Crystal, Space group, Case, Functional, Remark, Result
Al2Se4Sr, "Cccm, no. 66", "Ge substitutional on Al (GeAl), site fraction 1/16", DFT-r2SCAN, -, unit-cell parameter a 6.252 Å; lattice parameter b 11.03 Å; cell parameter along the c axis 11.06 Å; average distance from the impurity site to the 4 nearest atoms 2.529 Å; atomic volume change ΔΩ/Ω_0 0.421 %
Pt2Ag, P21/m, "(100) surface, 8.1 Å film", DFT (LDA), -, work function Φ 5.22 eV
YAlO3 (yttrium monoaluminate), "R-3c, no. 167", "neutral Al antisite on the Y site (AlY), supercell size: 40 atoms, reference: pure elements", DFT-r2SCAN, -, defect formation energy 3.61 eV
BaCaO2, Pnma, "Rb substituting for Ba, 1 in 8", BLYP, doubtful: it includes the strain energy of another functional's geometry, energy of substitution 3.68 eV
V3Sn, P4/mmm, "As substituting for Sn, 1 in 8", PET-MAD-S 1.6 (machine-learned potential), -, energy of substitution -1.03 eV
AgCu7La2Si4, "Cm, no. 8", -, DFT-r2SCAN, -, average DOS within approximately ±0.4 eV of the Fermi level 0.322 states/eV per atom; formation energy referenced to the Cmmm phases of LaAg4Si2 and LaCu4Si2 4.069 meV/atom
BCCuY, "P4/nmm, no. 129", "Ni substitutional on Cu (NiCu), site fraction 1/8", TM, doubtful: it includes the strain energy of another functional's geometry, energy of substitution -0.53 eV
GaMgRu(100) surface, "Amm2, no. 38", 14.7 Å thin film, PET-MAD-S 1.6 (machine-learned potential), -, surface energy σ 1.45 J m⁻²
ordered Hf0.4Zr0.2Ti0.4S2, "C2/m, no. 12", -, SevenNet-0+D3(BJ) (machine-learned potential), -, formation energy per atom -1.55 eV atom⁻¹
CaRh3Sn2, P6mm, "neutral Sn-on-Rh antisite, 36-atom cell", DFT-HSE06, -, average DOS within approximately ±0.4 eV of the Fermi level 0.298 states/eV per atom
Mn2NiO8, -, sheet, HSE12, -, CBM depth below vacuum 6.27 eV
FeMn4Ni4Pt(110) surface, "P4mm, no. 99", 6.1 Å thin film, DFT-HSE06, -, net magnetization 2.35 Bohr magnetons per atom
MoNb2Se2Te4, "P3m1, no. 156", "P substitutional on Se (PSe) (site 1 of 2), site fraction 1/8", rev-vdW-DF2, "doubtful: the cells may differ in a second way, such as a distortion that only some of them made, so their differences needn't come from the stated change", average DOS within approximately ±0.4 eV of the Fermi level 0.646 states/eV per atom
LiNb3O8, P21/c, -, DFT-PBEsol, -, average electronic part of the relative permittivity 5.683; static refractive index n(0) averaged over directions 2.384
ordered LaPd2Sb1.5As0.5, "P-4m2, no. 115", "neutral La vacancy (VLa), 30 atoms/cell", DFT-HSE06, -, average DOS within approximately ±0.4 eV of the Fermi level 0.370 states/eV per atom
ZrAuGaSn, Pmmm, "neutral Ga-on-Au antisite, 32-atom cell", DFT-r2SCAN, -, average DOS within approximately ±0.4 eV of the Fermi level 0.398 states/eV per atom
Mg2Nb2O7(110) surface, "C2/m, no. 12", 15.5 Å thin film, DFT-r2SCAN, -, IP 7.56 eV
Cd3O2Cl2, P21/c, "(010) surface, 10.1 Å film", DFT-HSE06, -, calculated lowest direct bandgap 2.853 eV
LaN2OTa(010) surface, "P21/m, no. 11", 7.8 Å thin film, r2SCAN+D3(BJ)-ATM, -, surface energy σ 1.16 J m⁻²
Al2Co2Cu(110) surface, "I4/mmm, no. 139", 6.0 Å thin film, DFT-r2SCAN, -, average DOS within approximately ±0.2 eV of the Fermi level 0.540 states/eV per atom; spin polarization P close to the Fermi level -55.33 %; largest on-site spin moment 1.612 μB
Pd5Ni7, C2/m, -, MACE-MPA-0 (machine-learned potential), without LO-TO splitting, highest phonon wavenumber at q = 0 (without LO–TO splitting) 245 cm⁻¹
Cs2In2As2S, -, "(110) film, about 12 Å thick (on the ordered crystal's own axes), with Rb for the outermost Cs", HSE12, -, calculated bandgap 1.91 eV
MgNb2Ir3, P4/mmm, "(110) surface, 8.3 Å film", DFT-r2SCAN, -, work function Φ 4.47 eV
AuCo2S4, "I41/amd, no. 141", "Mn substitutional on Co (MnCo), site fraction 1/8", DFT-r2SCAN, -, average DOS within approximately ±0.4 eV of the Fermi level 0.354 states/eV per atom; spin polarization P close to the Fermi level 3.62 %; total magnetic moment per cell 2.62 μB; largest on-site spin moment 2.975 μB